[r²SCAN] rhombohedral MgFe₆Ge₄ (R-3m, rhombohedral), (10-11) slab, 12.6 Å slab: density of states within about 0.2 eV of the Fermi level = 0.456 states/eV per atom, spin polarisation near the Fermi level = -11.29 %, largest spin moment on one atom = 2.900 μB
[r²SCAN] hexagonal YNi₂In (P6₃/mmc, hexagonal), (10-10) slab, 7.5 Å slab: density of states within about 0.2 eV of the Fermi level = 0.687 states/eV per atom
[r²SCAN] rhombohedral Ti₂Pd₂Sn (R-3m, rhombohedral), (10-11) slab, 11.1 Å slab: density of states within about 0.2 eV of the Fermi level = 0.591 states/eV per atom, spin polarisation near the Fermi level = 32.14 %, largest spin moment on one atom = 1.261 μB
[r2SCAN+SOC] tetragonal Sr₈Ag (I4/mmm, tetragonal), (100) slab, 6.8 Å slab: density of states within about 0.2 eV of the Fermi level = 1.222 states/eV per atom
[HSE06] orthorhombic ZrTa₂C (Cmmm, orthorhombic), (100) slab, 7.2 Å slab: density of states within about 0.2 eV of the Fermi level = 0.468 states/eV per atom
[PBEsol+D3(BJ)] tetragonal U₂W (I4/mmm, tetragonal), (100) slab, 6.8 Å slab: density of states within about 0.2 eV of the Fermi level = 2.207 states/eV per atom
[mBEEF] CrRu3 (Pmmn), (001) surface, 13.8 Å film: density of states within about 0.2 eV of the Fermi level = 0.907 states/eV per atom
[r²SCAN] tetragonal CaMnSb₂ (P4/nmm, tetragonal), (101) slab, 7.9 Å slab (remark: not the ground state): density of states within about 0.2 eV of the Fermi level = 0.330 states/eV per atom, spin polarisation near the Fermi level = 42.76 %, largest spin moment on one atom = 3.403 μB
[GGA-PBEsol] tetragonal Ba₃MgAg₂ (P4/mmm, tetragonal), (110) slab, 11.4 Å slab: density of states within about 0.2 eV of the Fermi level = 1.110 states/eV per atom
[vdW-DF3-opt1] cubic AuZn (P2₁3, cubic), (001) slab, 7.5 Å slab (remark: doubtful): density of states within about 0.2 eV of the Fermi level = 0.276 states/eV per atom
[MS0] HgGeSe (P3m1): density of states within about 0.2 eV of the Fermi level = 0.227 states/eV per atom, mean Fermi velocity = 7.651 10⁵ m/s
[HSE06] NiAuIn2 (P-3m1): density of states within about 0.2 eV of the Fermi level = 0.329 states/eV per atom, mean Fermi velocity = 11.17 10⁵ m/s
[mBEEF] Y6N5F, (010) film, about 10 Å thick ({110} on the underlying cubic axes): density of states within about 0.2 eV of the Fermi level = 0.227 states/eV per atom
[HISS] YIr₂P₂, (100) film, film thickness ~8 Å, plane indexed on the ordered lattice, Rh replacing the outermost Ir atoms: density of states within about 0.2 eV of the Fermi level = 0.205 states/eV per atom
[HSE06] rhombohedral Ti₂CuAl₄ (R3m, rhombohedral), (11-20) slab, 4.2 Å slab (remark: doubtful: the cells may differ in a second way, such as a distortion that only some of them made, so their differences needn't come from the stated change): density of states within about 0.2 eV of the Fermi level = 0.545 states/eV per atom
[HSEsol] Co2PtNi3 (Amm2), (010) surface, 3.9 Å film (remark: doubtful: the run may have ended in a false, metastable or unconverged electronic or spin state): density of states within about 0.2 eV of the Fermi level = 0.185 states/eV per atom, spin polarisation near the Fermi level = 11.02 %, largest spin moment on one atom = 2.305 μB
[GGA-PBEsol] tetragonal Mg₆RhAg (I4/mmm, tetragonal): density of states within about 0.2 eV of the Fermi level = 0.338 states/eV per atom, shear modulus (Hill average) = 31.82 GPa, Young's modulus (Hill average) = 79.88 GPa, elastic constant C11 = 105.0 GPa, elastic constant C12 = 26.75 GPa, elastic constant C13 = 43.64 GPa
[HSE03] tetragonal TiTaNbRu₃ (P4mm, tetragonal), (110) slab, 8.6 Å slab (remark: doubtful): density of states within about 0.2 eV of the Fermi level = 0.719 states/eV per atom
[GGA-PBEsol] tetragonal USiS (P4/nmm, tetragonal), (100) slab, 7.4 Å slab: density of states within about 0.2 eV of the Fermi level = 1.754 states/eV per atom, spin polarisation near the Fermi level = 80.72 %, largest spin moment on one atom = 1.764 μB
[r²SCAN] TaWAu, (100) film, slab thickness of about 8 Å: density of states within about 0.2 eV of the Fermi level = 0.673 states/eV per atom
[GGA-PBEsol] hexagonal CaZnGe (P-62m, hexagonal), (10-10) slab, 6.0 Å slab: density of states within about 0.2 eV of the Fermi level = 0.783 states/eV per atom
[r²SCAN] Ca2NiCuSn4 (Amm2): density of states within about 0.2 eV of the Fermi level = 0.354 states/eV per atom
[r²SCAN] YGe (I41/amd), (001) surface, 10.6 Å film: density of states within about 0.2 eV of the Fermi level = 0.698 states/eV per atom
[HSE06] tetragonal MgScNi (P4/mmm, tetragonal), (110) slab, 9.0 Å slab: density of states within about 0.2 eV of the Fermi level = 0.554 states/eV per atom